Simulation summary

[DFT (LDA)] Zr₂AlN(112̄0) surface (R3̄m, #166), d_slab = 9.6 Å: workfunction = 3.4 eV